First-principles data

| Crystal | System | Method | Remark | Mean nearest-neighbor distance of Sn [Å] | Displacement of Sn from the lattice site [Å] | Mean nearest-neighbor distance of the replaced atom in the undoped host [Å] |
|---|---|---|---|---|---|---|
| InAs:Sn (F-43m, N_Sn = 2.8×10²⁰ cm⁻³, 1.56% of As sites) | dopants: neutral and periodic, lattice: undoped r2SCAN+rVV10, site symmetry: -43m | r²SCAN | not checked against measurements | 2.727 | 0.00 | 2.634 |